According to DFT (r2SCAN), Ca₂Rh₄Ga₃Ge (No. 115) has a bare conduction-electron plasma energy E_p of 3.78 eV, a smallest eigenvalue of the unscreened plasma frequency tensor of 2.86 eV, an energy of the lowest plasmon mode of 13.08 eV, a quasi-static Q_LSPR (−ε_1/ε_2) at 633 nm of 0.31, an absorptance averaged over the solar spectrum in the opaque limit of 37 % and a VLT (10 nm film) of 26 %.
At the DFT (r2SCAN) level, Mg₃CuSi₂ (No. 62) shows a bare conduction-electron plasma energy E_p of 3.53 eV, a smallest eigenvalue of the unscreened plasma frequency tensor of 2.85 eV, an energy of the lowest plasmon mode of 14.60 eV, a quasi-static Q_LSPR (−ε_1/ε_2) at 633 nm of 0.20, an absorptance averaged over the solar spectrum in the opaque limit of 41 % and a VLT (10 nm film) of 24 %.
At the DFT (r2SCAN) level, SrPtGa (No. 62) shows a bare conduction-electron plasma energy E_p of 3.73 eV, a smallest eigenvalue of the unscreened plasma frequency tensor of 3.40 eV, an energy of the lowest plasmon mode of 12.14 eV, an absorptance averaged over the solar spectrum in the opaque limit of 43 %, a VLT (10 nm film) of 31 % and a bandwidth of hyperbolic dispersion of 0.00 eV.
At the DFT (r2SCAN) level, Pd5Sb (Cmmm) shows a bare conduction-electron plasma energy E_p of 4.58 eV, a smallest eigenvalue of the unscreened plasma frequency tensor of 4.24 eV, a quasi-static Q_LSPR (−ε_1/ε_2) at 633 nm of 0.37, an absorptance averaged over the solar spectrum in the opaque limit of 35 %, a VLT (10 nm film) of 23 % and a bandwidth of hyperbolic dispersion of 0.00 eV.
At the DFT (r2SCAN) level, Y₃Mg₂Pd₃In (No. 38) shows a bare conduction-electron plasma energy E_p of 3.46 eV, a smallest eigenvalue of the unscreened plasma frequency tensor of 2.48 eV, an energy of the lowest plasmon mode of 11.69 eV, a quasi-static Q_LSPR (−ε_1/ε_2) at 633 nm of 0.22, an absorptance averaged over the solar spectrum in the opaque limit of 38 % and a VLT (10 nm film) of 32 %.
At the DFT (r2SCAN) level, Zn₁₂Al₁₇ (No. 217) shows a bare conduction-electron plasma energy E_p of 5.83 eV, an energy of the lowest plasmon mode of 14.75 eV, a quasi-static Q_LSPR (−ε_1/ε_2) at 633 nm of 2.0, an absorptance averaged over the solar spectrum in the opaque limit of 10 %, a VLT (10 nm film) of 8 % and an average interband contribution to Im(ε) in the 800–2500 nm range of 150.
According to DFT (r2SCAN), CaAgAl₂ (No. 166) has a bare conduction-electron plasma energy E_p of 4.48 eV, a smallest eigenvalue of the unscreened plasma frequency tensor of 3.83 eV, an energy of the lowest plasmon mode of 12.47 eV, a quasi-static Q_LSPR (−ε_1/ε_2) at 633 nm of 0.43, an absorptance averaged over the solar spectrum in the opaque limit of 35 % and a VLT (10 nm film) of 26 %.
According to DFT (r2SCAN), MgCu₈Ga₃ (No. 156) has a bare conduction-electron plasma energy E_p of 5.01 eV, a smallest eigenvalue of the unscreened plasma frequency tensor of 4.00 eV, an energy of the lowest plasmon mode of 13.78 eV, a quasi-static Q_LSPR (−ε_1/ε_2) at 633 nm of 0.96, an absorptance averaged over the solar spectrum in the opaque limit of 26 % and a VLT (10 nm film) of 20 %.
At the DFT (r2SCAN) level, Mn3AlC2 (P63/mmc) shows a bare conduction-electron plasma energy E_p of 2.91 eV, a smallest eigenvalue of the unscreened plasma frequency tensor of 0.78 eV, an energy of the lowest plasmon mode of 12.77 eV, an absorptance averaged over the solar spectrum in the opaque limit of 48 %, a VLT (10 nm film) of 20 % and a bandwidth of hyperbolic dispersion of 0.07 eV.
At the DFT (r2SCAN) level, SrZn₂Ge₂ (No. 12) shows a bare conduction-electron plasma energy E_p of 1.74 eV, an energy of the lowest plasmon mode of 13.84 eV, an absorptance averaged over the solar spectrum in the opaque limit of 45 %, a VLT (10 nm film) of 18 %, a bandwidth of hyperbolic dispersion of 0.00 eV and an average interband contribution to Im(ε) in the 800–2500 nm range of 26.
According to DFT (r2SCAN), ZrPd₅Ge (No. 123) has a bare conduction-electron plasma energy E_p of 2.87 eV, a smallest eigenvalue of the unscreened plasma frequency tensor of 2.74 eV, an absorptance averaged over the solar spectrum in the opaque limit of 43 %, a VLT (10 nm film) of 13 %, a bandwidth of hyperbolic dispersion of 0.00 eV and an average interband contribution to Im(ε) in the 800–2500 nm range of 23.
According to DFT (r2SCAN), ScZr₂Sn (No. 63) has a bare conduction-electron plasma energy E_p of 2.09 eV, a smallest eigenvalue of the unscreened plasma frequency tensor of 1.05 eV, an energy of the lowest plasmon mode of 15.43 eV, a quasi-static Q_LSPR (−ε_1/ε_2) at 633 nm of 0.01, an absorptance averaged over the solar spectrum in the opaque limit of 44 % and a VLT (10 nm film) of 25 %.
According to DFT (r2SCAN), YRh₂Si (No. 194) has a bare conduction-electron plasma energy E_p of 3.23 eV, a smallest eigenvalue of the unscreened plasma frequency tensor of 1.82 eV, an energy of the lowest plasmon mode of 18.47 eV, a quasi-static Q_LSPR (−ε_1/ε_2) at 633 nm of 0.17, an absorptance averaged over the solar spectrum in the opaque limit of 38 % and a VLT (10 nm film) of 23 %.
At the DFT (r2SCAN) level, Ti6MnGe2 (P-62m) shows a bare conduction-electron plasma energy E_p of 2.87 eV, a smallest eigenvalue of the unscreened plasma frequency tensor of 1.90 eV, an energy of the lowest plasmon mode of 17.74 eV, a quasi-static Q_LSPR (−ε_1/ε_2) at 633 nm of 0.01, an absorptance averaged over the solar spectrum in the opaque limit of 43 % and a VLT (10 nm film) of 25 %.
According to DFT (r2SCAN), Rh3Pb2S2 (R-3m) has a bare conduction-electron plasma energy E_p of 2.76 eV, a smallest eigenvalue of the unscreened plasma frequency tensor of 2.64 eV, an energy of the lowest plasmon mode of 18.26 eV, a quasi-static Q_LSPR (−ε_1/ε_2) at 633 nm of 0.08, an absorptance averaged over the solar spectrum in the opaque limit of 48 % and a VLT (10 nm film) of 34 %.
At the DFT (r2SCAN) level, Zr6Ge2B (P-62m) shows a bare conduction-electron plasma energy E_p of 2.82 eV, a smallest eigenvalue of the unscreened plasma frequency tensor of 2.01 eV, an energy of the lowest plasmon mode of 17.44 eV, a quasi-static Q_LSPR (−ε_1/ε_2) at 633 nm of 0.14, an absorptance averaged over the solar spectrum in the opaque limit of 47 % and a VLT (10 nm film) of 27 %.
At the r2SCAN+rVV10 level, RhV₂S₆ (No. 12) shows a bare conduction-electron plasma energy E_p of 2.24 eV, a smallest eigenvalue of the unscreened plasma frequency tensor of 0.92 eV, an energy of the lowest plasmon mode of 7.64 eV, an absorptance averaged over the solar spectrum in the opaque limit of 58 %, a VLT (10 nm film) of 34 % and a bandwidth of hyperbolic dispersion of 0.05 eV.
According to DFT (r2SCAN), Zr8NiCu3 (P4/mmm) has a bare conduction-electron plasma energy E_p of 3.61 eV, a smallest eigenvalue of the unscreened plasma frequency tensor of 3.04 eV, an energy of the lowest plasmon mode of 15.72 eV, a quasi-static Q_LSPR (−ε_1/ε_2) at 633 nm of 0.08, an absorptance averaged over the solar spectrum in the opaque limit of 38 % and a VLT (10 nm film) of 18 %.
According to DFT (r2SCAN), TaCoAu (No. 107) has a bare conduction-electron plasma energy E_p of 1.60 eV, an energy of the lowest plasmon mode of 13.28 eV, an absorptance averaged over the solar spectrum in the opaque limit of 46 %, a VLT (10 nm film) of 13 % and an average interband contribution to Im(ε) in the 800–2500 nm range of 21.
According to DFT (r2SCAN), WCrRhIr (Pmmm) has a bare conduction-electron plasma energy E_p of 5.05 eV, a smallest eigenvalue of the unscreened plasma frequency tensor of 4.61 eV, an absorptance averaged over the solar spectrum in the opaque limit of 35 %, a VLT (10 nm film) of 11 %, a bandwidth of hyperbolic dispersion of 0.00 eV and an average interband contribution to Im(ε) in the 800–2500 nm range of 53.
At the DFT (r2SCAN) level, TaSeS₂ (No. 62) shows a bare conduction-electron plasma energy E_p of 3.36 eV, a smallest eigenvalue of the unscreened plasma frequency tensor of 0.57 eV, an energy of the lowest plasmon mode of 20.48 eV, an absorptance averaged over the solar spectrum in the opaque limit of 58 %, a VLT (10 nm film) of 57 % and a bandwidth of hyperbolic dispersion of 1.42 eV.
According to DFT (r2SCAN), LaRhIr2Al4 (R-3m) has a bare conduction-electron plasma energy E_p of 4.16 eV, a smallest eigenvalue of the unscreened plasma frequency tensor of 2.24 eV, an energy of the lowest plasmon mode of 16.35 eV, an absorptance averaged over the solar spectrum in the opaque limit of 44 %, a VLT (10 nm film) of 28 % and a bandwidth of hyperbolic dispersion of 0.00 eV.
According to DFT (r2SCAN), L12 Pt₃Ga (No. 221) has a bare conduction-electron plasma energy E_p of 4.16 eV, an energy of the lowest plasmon mode of 21.28 eV, an absorptance averaged over the solar spectrum in the opaque limit of 41 %, a VLT (10 nm film) of 9 % and an average interband contribution to Im(ε) in the 800–2500 nm range of 23.
According to DFT (r2SCAN), La₂TiRh₄Ge₃ (No. 115) has a bare conduction-electron plasma energy E_p of 2.83 eV, a smallest eigenvalue of the unscreened plasma frequency tensor of 1.79 eV, an energy of the lowest plasmon mode of 14.75 eV, an absorptance averaged over the solar spectrum in the opaque limit of 47 %, a VLT (10 nm film) of 23 % and a bandwidth of hyperbolic dispersion of 0.00 eV.
At the DFT (r2SCAN) level, PrRhIn (No. 189) shows a bare conduction-electron plasma energy E_p of 3.35 eV, a smallest eigenvalue of the unscreened plasma frequency tensor of 2.82 eV, an energy of the lowest plasmon mode of 12.74 eV, an absorptance averaged over the solar spectrum in the opaque limit of 41 %, a VLT (10 nm film) of 23 % and a bandwidth of hyperbolic dispersion of 0.00 eV.
According to DFT (r2SCAN), Fe6Ge2P (P-62m) has a bare conduction-electron plasma energy E_p of 3.66 eV, a smallest eigenvalue of the unscreened plasma frequency tensor of 3.45 eV, an energy of the lowest plasmon mode of 21.11 eV, a quasi-static Q_LSPR (−ε_1/ε_2) at 633 nm of 0.10, an absorptance averaged over the solar spectrum in the opaque limit of 41 % and a VLT (10 nm film) of 21 %.
At the DFT (r2SCAN) level, LaY₅Au₄ (No. 123) shows a bare conduction-electron plasma energy E_p of 4.06 eV, a smallest eigenvalue of the unscreened plasma frequency tensor of 2.90 eV, an energy of the lowest plasmon mode of 11.14 eV, a quasi-static Q_LSPR (−ε_1/ε_2) at 633 nm of 0.63, an absorptance averaged over the solar spectrum in the opaque limit of 37 % and a VLT (10 nm film) of 42 %.
According to DFT (r2SCAN), Sc₆Rh₅Sn (No. 71) has a bare conduction-electron plasma energy E_p of 3.68 eV, an energy of the lowest plasmon mode of 12.76 eV, a quasi-static Q_LSPR (−ε_1/ε_2) at 633 nm of 0.43, an absorptance averaged over the solar spectrum in the opaque limit of 41 %, a VLT (10 nm film) of 51 % and a bandwidth of hyperbolic dispersion of 0.00 eV.
According to DFT (r2SCAN), MgCu₄In (No. 216) has a bare conduction-electron plasma energy E_p of 6.89 eV, an energy of the lowest plasmon mode of 12.28 eV, a quasi-static Q_LSPR (−ε_1/ε_2) at 633 nm of 0.05, an absorptance averaged over the solar spectrum in the opaque limit of 30 %, a VLT (10 nm film) of 18 % and an average interband contribution to Im(ε) in the 800–2500 nm range of 22.
According to DFT (r2SCAN), V (No. 227) has a bare conduction-electron plasma energy E_p of 3.23 eV, an energy of the lowest plasmon mode of 10.72 eV, a quasi-static Q_LSPR (−ε_1/ε_2) at 633 nm of 0.09, an absorptance averaged over the solar spectrum in the opaque limit of 36 %, a VLT (10 nm film) of 12 % and an average interband contribution to Im(ε) in the 800–2500 nm range of 46. In experiments on V (Im-3m), the plasma energy is 4.92 eV (from infrared Drude fit, optical).
At the DFT (r2SCAN) level, Ag2Au3Zn6 (Cmmm) shows a bare conduction-electron plasma energy E_p of 6.90 eV, a smallest eigenvalue of the unscreened plasma frequency tensor of 6.48 eV, an energy of the lowest plasmon mode of 10.10 eV, a quasi-static Q_LSPR (−ε_1/ε_2) at 633 nm of 0.92, an absorptance averaged over the solar spectrum in the opaque limit of 23 % and a VLT (10 nm film) of 22 %.
According to DFT (r2SCAN), HoRh (Pm-3m) has a bare conduction-electron plasma energy E_p of 4.79 eV, a quasi-static Q_LSPR (−ε_1/ε_2) at 633 nm of 0.62, an absorptance averaged over the solar spectrum in the opaque limit of 40 %, a VLT (10 nm film) of 46 % and an average interband contribution to Im(ε) in the 800–2500 nm range of 34.